Relaxed structures from a DFT study of an N vacancy near the interface of Al2SiO5 on GaN(0001)

They can include metastable forms and reference structures, such as a clean host or a free molecule. Learned potentials proposed many of the starting structures, and made any amorphous part.

A periodic cell (Al30Ga75H4N74O76Si15, charge +1), relaxed in r2SCAN:
274
Lattice="11.4785 0 0 -0.4415 11.47 0 0.5053 -0.5656 23.5528" pbc="T T T"
N 8.093 5.541 0.04
N 3.594 0.923 0.05
N 0.475 1.663 0.061
N 2.692 3.949 0.076
N 10.299 7.84 0.056
N 1.012 10.133 0.05
N 9.399 10.876 0.071
Ga 8.476 0.732 0.49
Ga 5.396 1.479 0.51
Ga 7.572 3.729 0.548
N 4.962 6.284 0.508
Ga 3.587 7.58 0.53
Ga 10.694 3.004 0.649
Ga 4.486 4.44 0.588
Ga 1.431 5.291 0.64
Ga 9.89 6 0.62
Ga 6.777 6.854 0.573
Ga 5.881 9.837 0.57
Ga 2.824 10.569 0.625
Ga 2.244 2.185 0.708
Ga 0.592 8.331 0.672
Ga 8.954 9.087 0.714
Ga -0.318 11.381 0.726
N 8.482 0.69 2.474
N 5.41 1.44 2.49
N 7.602 3.745 2.515
N 5.862 9.876 2.532
N 2.295 2.193 2.631
N 10.698 2.98 2.594
N 4.496 4.432 2.597
N 1.439 5.295 2.59
N 9.835 6.035 2.572
Ga 4.959 6.296 2.557
N 6.804 6.833 2.585
N 3.569 7.619 2.57
N 0.564 8.33 2.602
N 8.956 9.103 2.632
N 2.768 10.624 2.577
N -0.335 11.377 2.642
Ga 6.729 0.186 3.175
Ga 3.654 0.931 3.212
Ga 8.917 2.469 3.174
Ga 5.848 3.221 3.19
Ga 2.746 3.994 3.233
Ga 11.151 4.766 3.222
Ga 8.057 5.521 3.201
Ga 10.276 7.816 3.237
Ga 7.172 8.599 3.228
Ga 4.094 9.352 3.209
Ga 1.012 10.113 3.25
Ga 9.36 10.898 3.227
Ga 0.532 1.699 3.261
Ga 1.882 7.06 3.266
N 6.724 0.19 5.137
N 8.928 2.465 5.131
N 5.834 3.262 5.145
N 3.642 0.923 5.168
N 0.551 1.698 5.205
N 2.767 4.012 5.184
N 11.14 4.764 5.167
N 8.017 5.532 5.156
N 1.91 7.05 5.205
N 10.282 7.824 5.183
N 7.142 8.572 5.176
N 4.094 9.32 5.167
N 1 10.115 5.194
N 9.366 10.881 5.174
Ga 11.58 -0.094 5.839
Ga 8.491 0.689 5.801
Ga 5.394 1.466 5.794
Ga 2.328 2.21 5.829
Ga 10.692 2.976 5.796
Ga 7.607 3.735 5.784
Ga 4.535 4.585 5.789
Ga 1.428 5.27 5.819
Ga 9.808 6.043 5.791
Ga 6.631 6.778 5.784
Ga 3.709 7.514 5.817
Ga 0.575 8.338 5.845
Ga 8.929 9.085 5.809
Ga 5.84 9.873 5.81
Ga 2.765 10.604 5.838
N 8.501 0.686 7.747
N 5.386 1.463 7.735
N 10.699 2.975 7.743
N 7.607 3.731 7.73
N 4.508 4.522 7.739
N 9.829 6.038 7.729
N 6.696 6.795 7.732
N 11.572 -0.1 7.801
N 2.31 2.202 7.79
N 1.433 5.275 7.758
N 3.655 7.557 7.759
N 0.572 8.355 7.792
N 8.933 9.089 7.757
N 5.831 9.871 7.757
N 2.753 10.611 7.796
Ga 8.051 5.533 8.318
Ga 6.722 0.198 8.358
Ga 3.645 0.92 8.421
Ga 0.525 1.694 8.402
Ga 8.94 2.47 8.384
Ga 5.827 3.248 8.368
Ga 2.752 4.004 8.399
Ga 11.149 4.757 8.369
Ga 4.947 6.282 8.439
Ga 1.891 7.056 8.404
Ga 10.278 7.822 8.379
Ga 7.158 8.581 8.373
Ga 4.076 9.328 8.442
Ga 9.352 10.865 8.432
Ga 0.994 10.135 8.488
N 8.071 5.549 10.243
N 6.713 0.224 10.279
N 8.948 2.487 10.341
N 5.814 3.263 10.311
N 11.165 4.752 10.315
N 1.898 7.056 10.335
N 10.309 7.811 10.316
N 7.146 8.566 10.311
N 3.639 0.914 10.386
N 0.503 1.688 10.364
N 2.741 4.003 10.363
N 4.939 6.261 10.382
N 4.071 9.299 10.393
N 9.31 10.853 10.406
N 0.981 10.167 10.502
Ga 5.404 1.464 10.941
Ga 2.287 2.202 10.889
Ga 7.597 3.792 10.855
Ga 9.83 6.037 10.862
Ga 6.719 6.779 10.906
Ga 5.847 9.881 10.909
Ga 8.444 0.709 10.969
Ga 10.698 3.001 10.982
Ga 4.5 4.505 11.045
Ga 1.432 5.298 10.96
Ga 0.583 8.32 10.964
Ga 8.912 9.018 11.018
Ga 11.485 -0.069 11.057
Ga 3.64 7.526 11.13
Ga 2.817 10.595 11.127
H 9.026 8.678 12.502
O 6.007 10.326 12.623
O 7.566 3.827 12.702
O 9.787 5.668 12.706
O 6.83 6.405 12.691
O 8.35 1.073 12.837
O 5.454 1.812 12.801
O 2.234 2.078 12.752
O 0.957 8.184 12.783
O 11.08 0.363 12.908
O 11.102 3.151 12.886
O 4.157 4.163 12.9
O 1.175 5.463 12.854
O 3.56 7.088 12.907
O 3.303 10.481 12.897
Al 7.114 2.253 13.403
Al 0.611 1.767 13.513
Al 11.14 4.827 13.482
Al 8.184 5.431 13.504
Al 3.866 2.242 13.597
Al 2.124 6.683 13.782
Al 9.501 0.172 13.898
O 8.124 10.089 14.047
Si 6.438 10.071 14.116
Si 0.541 8.841 14.209
Al 6.351 7.045 14.3
Si 4.259 4.779 14.425
Si 2.864 10.819 14.394
O 10.484 8.918 14.502
O 1.326 10.228 14.45
O 8.131 7.038 14.618
O 3.461 0.92 14.683
O 5.93 8.646 14.66
O 8.72 4.478 14.884
O 5.533 5.612 14.853
Al 8.827 8.634 14.873
O 7.14 2.356 15.077
O 4.084 3.265 15.118
O 2.911 5.505 15.064
O 1.135 7.553 15.106
O 6.453 -0.282 15.17
O 0.768 1.698 15.186
O 11.185 5.231 15.258
O 9.72 0.724 15.489
O 3.536 10.284 15.853
Si 9.753 4.743 16.015
Al 0.079 6.75 16.447
O 8.619 9.182 16.468
Al 1.023 0.793 16.57
Si 6.665 2.423 16.556
Al 5.584 -0.358 16.652
Al 3.582 2.375 16.69
O 5.287 1.527 16.833
O 10.08 3.352 16.839
O 1.739 3.497 16.908
Al 2.734 5.025 16.897
O 9.704 6.104 16.946
O 0.728 10.55 16.888
Al 9.469 1.371 17.018
O 6.587 3.893 17.162
O 2.652 0.966 17.3
O 1.454 6.168 17.417
Al 2.63 10.635 17.399
O 3.887 6.638 17.53
O 11.14 8.122 17.46
O 7.754 1.624 17.55
O 6.748 6.828 17.555
Al 11.696 3.233 17.671
O 3.955 3.876 17.707
O 6.531 10.169 17.783
O 11.29 1.388 17.885
Si 8.134 9.705 17.862
Si 0.374 9.41 18.003
O 9.357 -0.285 18.248
Al 8.44 6.76 18.17
O 2.016 9.049 18.207
O 4.189 10.818 18.221
Si 5.331 6.955 18.28
Al 2.438 7.319 18.4
Al 5.513 4.058 18.497
O 8.394 8.438 18.869
O 11.307 4.144 19.103
O 4.978 8.285 19.136
Al 5.409 10.032 19.189
O 11.236 10.198 19.237
Al 10.739 0.155 19.26
O 8.788 5.33 19.26
O 5.401 5.635 19.337
Al 7.525 1.805 19.407
O 9.173 2.572 19.437
O 6.177 2.91 19.646
Si 9.765 4.124 19.63
O 7.109 0.172 20.034
O 2.215 6.922 20.02
O 10.679 0.916 20.907
O 5.389 9.982 21.036
Al 5.66 5.963 21.066
O 1.769 -0.371 21.312
O 7.67 2.152 21.34
O 1.409 2.563 21.301
O 10.149 3.858 21.264
O 2.378 4.701 21.307
O 9.438 7.276 21.282
O 6.389 7.514 21.289
O 8.075 9.871 21.319
O 4.588 2.466 21.42
O 0.27 8.642 21.444
O 2.95 9.023 21.374
Al 9.447 2.185 21.526
Si 6.174 2.947 21.535
O 0.383 6.045 21.459
Si 2.437 6.33 21.493
Si 6.775 10.798 21.464
Al 0.489 4.23 21.573
O 6.388 4.548 21.628
O 4.116 6.648 21.588
Al 7.984 8.149 21.628
Al 4.619 8.454 21.608
Al 0.83 0.983 21.757
Al 3.058 3.158 21.783
Si 1.545 9.594 21.827
Si 10.919 7.311 21.855
H 4.049 0.371 22.582
H 8.609 4.989 22.573
H 9.913 10.239 22.605
N 7.191 -0.344 23.238
N 9.473 1.943 23.422
N 6.31 2.676 23.426
N 2.319 6.523 23.367
N 11.707 4.173 23.509
N 7.769 8.058 23.542
N 4.651 8.759 23.513

A periodic cell (Al30Ga75H4N74O76Si15, charge +2, net moment 1 μB), relaxed in r2SCAN:
274
Lattice="11.4785 0 0 -0.4415 11.47 0 0.5053 -0.5656 23.5528" pbc="T T T"
N 3.607 0.926 0.045
N 8.103 5.536 0.033
N 1.03 10.135 0.039
N 0.489 1.666 0.057
N 2.705 3.955 0.082
N 10.315 7.84 0.051
N 9.414 10.872 0.065
Ga 8.493 0.73 0.479
Ga 5.412 1.471 0.494
Ga 7.583 3.721 0.529
N 4.968 6.289 0.541
Ga 3.6 7.587 0.51
Ga 10.708 3.004 0.644
Ga 4.496 4.444 0.589
Ga 1.445 5.298 0.638
Ga 9.902 6 0.608
Ga 6.785 6.847 0.567
Ga 5.907 9.84 0.553
Ga 2.836 10.577 0.614
Ga 2.256 2.186 0.698
Ga 0.603 8.338 0.666
Ga 8.964 9.084 0.695
Ga -0.305 11.382 0.71
N 8.492 0.691 2.469
N 5.42 1.434 2.486
N 7.613 3.743 2.51
N 5.874 9.875 2.525
N 2.302 2.194 2.626
N 10.707 2.982 2.592
N 4.506 4.437 2.618
N 1.448 5.299 2.594
N 9.847 6.036 2.566
Ga 4.965 6.303 2.552
N 6.815 6.832 2.598
N 3.575 7.629 2.58
N 0.569 8.337 2.599
N 8.965 9.106 2.62
N 2.775 10.63 2.571
N -0.325 11.378 2.631
Ga 6.742 0.184 3.162
Ga 3.662 0.936 3.198
Ga 0.539 1.698 3.247
Ga 8.927 2.468 3.164
Ga 5.86 3.215 3.166
Ga 2.75 3.992 3.214
Ga 11.16 4.765 3.211
Ga 8.072 5.516 3.18
Ga 1.884 7.067 3.247
Ga 10.281 7.819 3.221
Ga 7.185 8.603 3.204
Ga 4.103 9.363 3.187
Ga 1.019 10.118 3.239
Ga 9.37 10.901 3.211
N 6.737 0.179 5.131
N 8.933 2.465 5.127
N 5.856 3.232 5.136
N 8.05 5.516 5.147
N 3.646 0.936 5.163
N 0.546 1.695 5.196
N 2.745 3.997 5.176
N 11.154 4.759 5.162
N 1.882 7.054 5.198
N 10.275 7.826 5.175
N 7.161 8.598 5.163
N 4.098 9.355 5.158
N 1.002 10.12 5.19
N 9.375 10.89 5.163
Ga 11.581 -0.09 5.837
Ga 8.499 0.692 5.799
Ga 5.409 1.431 5.794
Ga 2.306 2.188 5.83
Ga 10.694 2.974 5.794
Ga 7.621 3.725 5.789
Ga 4.491 4.37 5.832
Ga 1.428 5.269 5.825
Ga 9.845 6.036 5.79
Ga 6.843 6.836 5.824
Ga 0.546 8.355 5.844
Ga 8.953 9.112 5.809
Ga 5.849 9.879 5.816
Ga 2.753 10.638 5.839
Ga 3.557 7.67 5.864
N 8.501 0.685 7.744
N 5.387 1.46 7.734
N 10.7 2.975 7.74
N 7.608 3.729 7.73
N 4.507 4.512 7.736
N 9.831 6.039 7.725
N 6.704 6.798 7.729
N 11.571 -0.1 7.797
N 2.309 2.202 7.788
N 1.434 5.276 7.759
N 3.647 7.565 7.762
N 0.568 8.357 7.788
N 8.932 9.091 7.754
N 5.832 9.871 7.758
N 2.752 10.613 7.795
Ga 8.063 5.519 8.332
Ga 6.727 0.2 8.368
Ga 3.645 0.923 8.429
Ga 0.521 1.692 8.408
Ga 8.945 2.466 8.39
Ga 5.839 3.236 8.384
Ga 2.736 4 8.416
Ga 11.147 4.753 8.376
Ga 4.945 6.281 8.421
Ga 1.871 7.054 8.421
Ga 10.274 7.823 8.386
Ga 7.161 8.598 8.394
Ga 9.354 10.869 8.437
Ga 4.08 9.347 8.46
Ga 0.99 10.138 8.494
N 8.066 5.548 10.245
N 6.711 0.223 10.284
N 8.944 2.487 10.343
N 5.809 3.263 10.314
N 11.16 4.752 10.315
N 1.889 7.058 10.339
N 10.302 7.81 10.315
N 7.142 8.568 10.322
N 3.636 0.914 10.387
N 0.499 1.687 10.363
N 2.735 4.004 10.366
N 4.932 6.262 10.36
N 4.069 9.301 10.398
N 9.306 10.855 10.404
N 0.975 10.166 10.499
Ga 2.281 2.201 10.896
Ga 7.594 3.789 10.865
Ga 9.826 6.037 10.87
Ga 6.711 6.778 10.908
Ga 5.843 9.886 10.933
Ga 8.442 0.709 10.982
Ga 5.401 1.462 10.952
Ga 10.694 3.001 10.988
Ga 1.425 5.298 10.972
Ga 0.573 8.323 10.975
Ga 8.912 9.022 11.027
Ga 11.479 -0.069 11.063
Ga 4.497 4.507 11.05
Ga 3.633 7.526 11.13
Ga 2.807 10.595 11.131
H 9.044 8.698 12.51
O 5.995 10.354 12.639
O 7.555 3.822 12.706
O 9.774 5.664 12.706
O 6.81 6.394 12.685
O 8.348 1.07 12.844
O 5.45 1.81 12.804
O 2.225 2.075 12.752
O 0.925 8.182 12.79
O 11.069 0.357 12.905
O 11.094 3.148 12.883
O 4.15 4.159 12.894
O 1.159 5.463 12.854
O 3.541 7.08 12.898
O 3.288 10.462 12.894
Al 7.11 2.25 13.416
Al 0.6 1.762 13.511
Al 11.126 4.823 13.488
Al 8.17 5.429 13.509
Al 3.859 2.236 13.599
Al 2.11 6.679 13.789
Al 9.492 0.158 13.909
Si 6.424 10.066 14.131
O 8.11 10.076 14.057
Si 0.517 8.837 14.22
Al 6.332 7.038 14.296
Si 4.245 4.771 14.423
O 1.302 10.23 14.442
Si 2.843 10.811 14.387
O 10.462 8.914 14.534
O 8.111 7.032 14.611
O 5.9 8.637 14.643
O 3.454 0.91 14.673
O 8.708 4.468 14.877
O 5.518 5.604 14.85
Al 8.805 8.625 14.899
O 7.127 2.338 15.09
O 4.07 3.259 15.115
O 2.893 5.495 15.051
O 1.12 7.551 15.111
O 6.453 -0.302 15.205
O 0.752 1.683 15.18
O 11.172 5.224 15.258
O 9.715 0.703 15.5
O 3.511 10.272 15.843
Si 9.738 4.73 16.011
Al 11.537 6.739 16.454
O 8.545 9.15 16.493
Al 0.981 0.763 16.56
Si 6.647 2.413 16.568
Al 5.541 -0.341 16.658
Al 3.533 2.368 16.684
O 5.26 1.521 16.84
O 10.069 3.337 16.824
O 1.731 3.478 16.873
Al 2.715 5.014 16.887
O 9.682 6.093 16.937
O 0.689 10.521 16.88
Al 9.451 1.356 17.028
O 6.552 3.885 17.166
O 2.617 0.941 17.279
O 1.436 6.155 17.415
Al 2.584 10.613 17.377
O 3.863 6.589 17.484
O 6.735 6.818 17.547
O 11.102 8.103 17.474
O 7.743 1.634 17.571
Al 11.689 3.219 17.645
O 3.919 3.852 17.714
O 11.276 1.377 17.881
Si 8.112 9.695 17.898
O 6.511 10.175 17.861
Si 0.344 9.389 18.01
O 9.358 -0.303 18.239
Al 8.431 6.755 18.168
Si 5.303 6.898 18.238
O 1.989 9.028 18.192
O 4.141 10.789 18.209
Al 2.435 7.303 18.387
Al 5.473 4.024 18.497
O 8.375 8.421 18.898
O 11.325 4.169 19.058
O 4.89 8.206 19.106
Al 5.309 9.911 19.14
O 11.225 10.19 19.246
Al 10.727 0.149 19.265
O 8.794 5.335 19.265
O 5.37 5.61 19.318
Al 7.561 1.883 19.432
O 9.217 2.592 19.418
Si 9.798 4.144 19.617
O 6.156 2.915 19.662
O 2.231 6.931 20.015
O 7.322 0.299 20.163
O 10.689 0.929 20.907
Al 5.621 5.992 21.031
O 5.455 9.994 20.953
O 10.203 3.876 21.247
O 1.766 -0.362 21.304
O 1.429 2.572 21.305
O 2.414 4.705 21.309
O 9.468 7.244 21.279
O 6.39 7.523 21.261
O 2.988 9.086 21.349
O 8.126 9.834 21.341
O 4.596 2.426 21.442
O 7.72 2.371 21.359
O 0.303 8.636 21.436
Si 6.848 10.791 21.447
Al 9.472 2.215 21.521
Si 6.164 2.976 21.545
O 0.435 6.051 21.47
Si 2.43 6.335 21.489
Al 0.523 4.229 21.579
O 4.107 6.69 21.601
Al 8.004 8.117 21.601
Al 4.638 8.486 21.607
Al 0.837 0.994 21.749
O 6.263 4.581 21.674
Al 3.081 3.156 21.785
Si 1.565 9.608 21.812
Si 10.946 7.31 21.85
H 4.065 0.383 22.577
H 8.622 4.989 22.565
H 9.916 10.235 22.598
N 7.213 -0.355 23.231
N 9.492 1.942 23.42
N 6.315 2.674 23.443
N 2.33 6.528 23.376
N 11.723 4.175 23.513
N 7.779 8.04 23.53
N 4.67 8.774 23.506

A periodic cell (Al30Ga75H4N74O76Si15, charge +3), relaxed in r2SCAN:
274
Lattice="11.4785 0 0 -0.4415 11.47 0 0.5053 -0.5656 23.5528" pbc="T T T"
N 3.61 0.926 0.041
N 8.105 5.535 0.029
N 10.319 7.84 0.046
N 1.033 10.136 0.033
N 0.492 1.669 0.052
N 2.709 3.957 0.079
N 9.418 10.874 0.059
Ga 8.497 0.732 0.468
Ga 5.414 1.468 0.484
Ga 7.586 3.718 0.515
N 4.972 6.292 0.541
Ga 3.604 7.588 0.484
Ga 5.913 9.841 0.538
Ga 10.71 3.006 0.632
Ga 4.5 4.445 0.575
Ga 1.447 5.298 0.627
Ga 9.907 6 0.594
Ga 6.79 6.849 0.551
Ga 2.838 10.578 0.6
Ga 2.259 2.186 0.685
Ga 0.605 8.342 0.656
Ga 8.967 9.086 0.678
Ga -0.301 11.383 0.697
N 8.494 0.692 2.465
N 5.423 1.432 2.483
N 7.615 3.743 2.507
Ga 4.968 6.306 2.525
N 5.876 9.874 2.52
N 2.303 2.194 2.619
N 10.708 2.983 2.586
N 4.51 4.442 2.627
N 1.452 5.3 2.591
N 9.852 6.036 2.559
N 6.817 6.83 2.603
N 3.581 7.628 2.588
N 0.569 8.34 2.595
N 8.968 9.109 2.61
N 2.775 10.633 2.565
N -0.323 11.379 2.622
Ga 6.747 0.182 3.15
Ga 5.864 3.211 3.146
Ga 3.663 0.938 3.183
Ga 0.538 1.698 3.231
Ga 8.93 2.468 3.155
Ga 2.75 3.991 3.193
Ga 11.164 4.763 3.197
Ga 8.079 5.514 3.158
Ga 1.883 7.07 3.228
Ga 10.28 7.82 3.204
Ga 7.191 8.606 3.18
Ga 4.104 9.367 3.166
Ga 1.019 10.121 3.226
Ga 9.373 10.905 3.194
N 6.747 0.165 5.125
N 8.934 2.465 5.123
N 5.872 3.21 5.127
N 8.075 5.501 5.137
N 3.647 0.952 5.157
N 0.535 1.691 5.185
N 2.729 3.987 5.166
N 11.17 4.75 5.154
N 1.858 7.054 5.19
N 10.26 7.825 5.167
N 7.171 8.616 5.151
N 4.097 9.381 5.151
N 1.001 10.122 5.186
N 9.38 10.901 5.152
Ga 11.579 -0.086 5.835
Ga 8.503 0.695 5.797
Ga 5.425 1.394 5.792
Ga 2.277 2.17 5.829
Ga 10.692 2.971 5.792
Ga 7.629 3.717 5.796
Ga 1.429 5.266 5.833
Ga 9.884 6.024 5.787
Ga 0.509 8.368 5.84
Ga 8.971 9.143 5.806
Ga 5.852 9.879 5.824
Ga 2.74 10.675 5.838
Ga 4.44 4.139 5.887
Ga 7.077 6.899 5.877
Ga 3.385 7.837 5.923
N 8.502 0.684 7.742
N 5.387 1.459 7.731
N 10.7 2.974 7.737
N 7.608 3.726 7.732
N 4.505 4.504 7.727
N 9.831 6.037 7.721
N 6.708 6.797 7.715
N 11.571 -0.101 7.794
N 2.307 2.202 7.785
N 1.433 5.275 7.761
N 3.64 7.57 7.757
N 0.566 8.357 7.783
N 8.93 9.091 7.75
N 5.831 9.87 7.761
N 2.75 10.613 7.793
Ga 8.072 5.505 8.348
Ga 6.731 0.202 8.375
Ga 3.643 0.923 8.438
Ga 0.517 1.69 8.415
Ga 8.949 2.46 8.398
Ga 5.851 3.226 8.403
Ga 2.722 3.997 8.435
Ga 11.144 4.747 8.385
Ga 4.943 6.279 8.405
Ga 1.854 7.048 8.437
Ga 10.271 7.822 8.392
Ga 7.162 8.611 8.411
Ga 9.354 10.872 8.444
Ga 4.084 9.36 8.478
Ga 0.986 10.139 8.501
N 8.065 5.546 10.249
N 6.71 0.222 10.286
N 8.943 2.485 10.345
N 5.808 3.262 10.32
N 11.158 4.751 10.317
N 4.93 6.26 10.339
N 1.884 7.056 10.344
N 10.299 7.81 10.316
N 7.139 8.567 10.328
N 3.635 0.912 10.391
N 0.497 1.687 10.364
N 2.733 4.004 10.372
N 4.069 9.3 10.403
N 9.304 10.853 10.405
N 0.972 10.165 10.499
Ga 2.279 2.198 10.905
Ga 7.595 3.786 10.877
Ga 9.826 6.037 10.881
Ga 6.708 6.775 10.912
Ga 5.841 9.887 10.946
Ga 8.441 0.707 10.992
Ga 5.4 1.457 10.964
Ga 10.692 2.999 10.998
Ga 1.42 5.296 10.988
Ga 0.568 8.324 10.985
Ga 8.912 9.023 11.036
Ga 11.477 -0.069 11.071
Ga 4.496 4.509 11.06
Ga 3.63 7.523 11.131
Ga 2.802 10.593 11.142
H 9.043 8.7 12.516
O 6.003 10.371 12.643
O 7.552 3.819 12.712
O 9.768 5.662 12.709
O 6.8 6.387 12.683
O 8.351 1.068 12.849
O 5.45 1.809 12.808
O 2.222 2.074 12.754
O 0.918 8.178 12.792
O 11.068 0.355 12.907
O 11.091 3.146 12.884
O 4.149 4.156 12.895
O 1.151 5.46 12.86
O 3.537 7.064 12.89
O 3.289 10.432 12.896
Al 7.111 2.245 13.425
Al 0.598 1.761 13.519
Al 11.117 4.819 13.501
Al 8.166 5.429 13.519
Al 3.857 2.229 13.605
Al 2.109 6.672 13.797
Al 9.492 0.151 13.918
Si 6.422 10.066 14.137
O 8.108 10.069 14.068
Si 0.511 8.832 14.225
Al 6.322 7.035 14.298
Si 4.243 4.763 14.429
O 1.294 10.227 14.438
Si 2.84 10.796 14.388
O 10.456 8.903 14.538
O 8.101 7.028 14.609
O 5.886 8.635 14.629
O 3.454 0.894 14.66
O 8.721 4.461 14.874
O 5.518 5.596 14.85
Al 8.799 8.617 14.914
O 7.13 2.335 15.096
O 4.063 3.251 15.117
O 2.893 5.493 15.053
O 1.12 7.549 15.113
O 6.451 -0.305 15.212
O 0.753 1.69 15.185
O 11.174 5.223 15.267
O 9.721 0.7 15.505
O 3.506 10.264 15.844
Si 9.739 4.728 16.02
Al 11.534 6.74 16.459
O 8.533 9.128 16.51
Al 0.976 0.764 16.562
Si 6.646 2.413 16.574
Al 5.531 -0.335 16.66
Al 3.525 2.376 16.699
O 5.257 1.526 16.845
O 10.07 3.339 16.836
O 1.734 3.478 16.884
Al 2.713 5.019 16.893
O 9.676 6.096 16.937
O 0.682 10.521 16.88
Al 9.452 1.353 17.033
O 6.557 3.888 17.168
O 2.614 0.941 17.276
O 1.433 6.158 17.42
Al 2.577 10.613 17.376
O 3.861 6.596 17.482
O 6.731 6.827 17.546
O 11.096 8.103 17.477
O 7.744 1.637 17.577
Al 11.691 3.22 17.657
O 3.921 3.861 17.717
O 11.275 1.378 17.887
Si 8.106 9.694 17.911
O 6.508 10.179 17.872
Si 0.339 9.39 18.011
O 9.358 -0.306 18.238
Al 8.427 6.761 18.168
Si 5.299 6.903 18.238
O 1.984 9.03 18.192
O 4.134 10.79 18.208
Al 2.434 7.309 18.385
Al 5.476 4.03 18.497
O 8.365 8.421 18.92
O 11.331 4.173 19.071
O 4.883 8.204 19.119
Al 5.298 9.908 19.137
Al 10.726 0.147 19.267
O 8.791 5.341 19.266
O 5.369 5.614 19.317
O 11.223 10.188 19.25
Al 7.564 1.895 19.432
O 9.22 2.598 19.427
Si 9.799 4.153 19.621
O 6.154 2.921 19.666
O 2.238 6.938 20.014
O 7.353 0.318 20.179
O 10.69 0.932 20.906
O 5.467 10.003 20.946
Al 5.615 5.996 21.026
O 1.769 -0.357 21.301
O 1.432 2.575 21.3
O 10.202 3.886 21.253
O 2.422 4.705 21.306
O 9.475 7.238 21.275
O 6.39 7.523 21.261
O 2.997 9.099 21.344
O 8.137 9.837 21.346
O 4.596 2.41 21.445
O 7.72 2.399 21.366
O 0.31 8.636 21.432
Si 6.86 10.795 21.444
Al 9.472 2.22 21.509
Si 6.158 2.978 21.537
O 0.448 6.054 21.47
Si 2.428 6.335 21.484
Al 0.527 4.229 21.563
O 4.106 6.696 21.61
Al 8.01 8.118 21.575
Al 4.644 8.492 21.593
Al 0.837 0.997 21.741
O 6.228 4.582 21.687
Al 3.086 3.155 21.776
Si 10.953 7.311 21.843
Si 1.57 9.612 21.802
H 4.069 0.386 22.572
H 8.629 4.987 22.561
H 9.916 10.24 22.591
N 7.218 -0.356 23.232
N 9.494 1.942 23.414
N 6.316 2.672 23.449
N 2.331 6.527 23.378
N 11.727 4.175 23.507
N 7.783 8.039 23.521
N 4.674 8.777 23.501
